First-principles data

At the r2SCAN+rVV10 level, Cs$_2$NaTaTe$_4$ [I$\bar{4}$2m, #121] shows a shear modulus of 7 GPa and a Young's modulus of 18 GPa.
According to r²SCAN, Nb2MoSb [P42/mmc] has an energy of formation of -0.24 eV/atom.
At the HSE06 level, KNa$_3$Sn$_4$O$_4$F$_{12}$ [Pmc2$_1$, #26] shows a computed least direct gap of 4.85 eV, a computed band gap with spin-orbit coupling of 4.85 eV, a density of 4.06 g/cm³ and an energy above competing phases of 90 meV/atom.
At the r²SCAN level, Y$_4$Sb$_3$O [C2/m, #12] shows a bulk modulus of 47 GPa.
At the G0W0@r2SCAN level, CaIn2Se4 [R-3m] shows a computed excess of the least direct gap over the band gap by G0W0, before the exciton of 0.00 eV.
According to r2SCAN+rVV10, Cs$_2$Ge$_2$SiO$_7$ [P1, #1] has an energy of formation of -2.21 eV/atom.
According to GGA-PBEsol, Ti$_4$GeN$_3$ [R$\bar{3}$m, #166] has a density of 5.79 g/cm³, an energy above competing phases of 39 meV/atom and a states at Fermi level of 0.55 per eV per atom.
At the r²SCAN level, MgCdBe$_2$S$_4$ [Pc, #7] shows an energy of formation of -1.19 eV/atom.
At the GGA-PBEsol level, Ni$_3$Ge$_2$Si [P2$_1$/c, #14] shows a net moment of 0.00 μB/atom.
According to r2SCAN+rVV10, cubic CsHgCl3 [Pm-3m] has a net moment of 0.00 μB/atom.
At the r²SCAN level, Ni3Cu [I4/mmm] shows a volume of 10.7 Å³/atom.
According to r2SCAN+rVV10, Bi3SbSe6 [P21/m] has a shear modulus of 10 GPa and a Young's modulus of 28 GPa.
At the r²SCAN level, Bi$_3$GeVMoO$_{12}$ [P1, #1] shows a density of 7.12 g/cm³ and a cohesive energy of 4.92 eV/atom.
At the r²SCAN level, a (010) slab of Mg$_{23}$Cd$_7$AuGaO$_{32}$ [Cm, #8] shows a surface energy of 1.38 J/m2.
At the r2SCANh level, ZnAlPS [R3m, #160] shows an energy of formation of -0.91 eV/atom.
At the r²SCAN level, a (001) slab of Ba$_4$RuO$_5$ [Immm, #71] shows an ionization energy of 1.64 eV.
At the r2SCAN+rVV10 level, Sr$_9$Bi$_2$Te$_6$ [C2/m, #12] shows a volume of 38.7 Å³/atom.
According to r²SCAN, Li$_2$Ga$_2$TiGeO$_8$ [R3, #146] has a bulk modulus of 82 GPa.
At the r²SCAN level, a (211) slab of Ga$_3$Al$_4$SbAs$_6$ [C2, #5] (remark: may be polar) shows a surface energy of 0.82 J/m2.
At the r2SCAN+rVV10 level, PbGa$_3$Te$_3$I$_2$ [P3m1, #156] shows an energy of formation of -0.49 eV/atom.
At the r2SCAN+D4 level, Y$_2$CBr$_2$ [P$\bar{3}$m1, #164] shows an energy of formation of -1.56 eV/atom.
According to derived from r2SCAN, and from the RPA on the lowest face (on RPBE's orbitals, with r2SCAN's relaxation), Fe3AlSi2 [P4/mmm] has a ratio of shear modulus times atomic spacing to surface energy by the RPA of 15.0.
At the r²SCAN level, Ba$_2$CaB$_6$O$_{12}$ [R$\bar{3}$, #148] shows a shear modulus of 26 GPa and a Young's modulus of 68 GPa.
At the r²SCAN level, Hf$_6$Pd$_{16}$Al$_7$ [Fm$\bar{3}$m, #225] shows a bulk modulus of 170 GPa.
According to r²SCAN, a (111) slab of CaWN$_2$ [P2$_1$/m, #11] has a work function of 2.24 eV.
At the HSE06 level, Sm$_2$TiO$_5$ [Pnma, #62] shows a volume of 14.2 Å³/atom.
At the r2SCAN+rVV10 level, KBa$_2$Pu$_2$O$_6$F [Cmc2$_1$, #36] shows a volume of 17.8 Å³/atom.
According to r²SCAN, double perovskite Sr$_2$InSbO$_6$ has a bulk modulus of 153 GPa.
At the r²SCAN level, a (115) slab of Ir$_8$Pt$_2$Be$_3$Ga$_7$ [P4mm, #99] shows a surface energy of 1.63 J/m2.
At the HSE06 level, Pt$_2$BrCl$_3$ [Cmc2$_1$, #36] shows an energy of formation of -0.53 eV/atom.
At the GGA-PBEsol level, a (10$\bar{1}$0) slab of hexagonal Ni$_2$In (nonmagnetic calculation) (remark: perhaps lowered by a distortion) shows a surface energy of 1.45 J/m2.
At the r2SCANh level, TmCu3I6 [P-31m] (remark: 4f levels left out) shows a computed band gap of 2.42 eV.